DFT results

According to r2SCAN, the chromium manganese iridium germanide CrMnIrGe [No. 216] has a N(EF) including spin-orbit coupling of 0.41 per eV per atom.
According to r2SCAN+rVV10, the thallium chromium selenide Tl5CrSe4 [No. 12] has a N(EF) including spin-orbit coupling of 0.05 per eV per atom.
At the r2SCAN level, the lanthanum gold nitride La4Au2N [No. 64] shows a N(EF) including spin-orbit coupling of 0.68 per eV per atom.
At the r2SCAN level, the Au-Sn compound Au3Sn2 [No. 164] shows a N(EF) including spin-orbit coupling of 0.32 per eV per atom.
At the r2SCAN level, Mg2CrIr5B2 [P4/mbm] shows a N(EF) including spin-orbit coupling of 0.20 per eV per atom and a cohesive energy with SOC of 5.58 eV atom⁻¹.
At the r2SCAN level, the W-Ru-Ir compound W2RuIr5 [No. 38] shows a N(EF) including spin-orbit coupling of 0.44 per eV per atom and a cohesive energy with SOC of 7.02 eV atom⁻¹.
At the r2SCAN level, NbMnIr2 [P4/mmm] shows a N(EF) including spin-orbit coupling of 0.71 per eV per atom and a cohesive energy with SOC of 6.12 eV atom⁻¹.
According to r2SCAN, the strontium iridium palladium germanide SrIrPdGe2 [No. 119] has a N(EF) including spin-orbit coupling of 0.58 per eV per atom.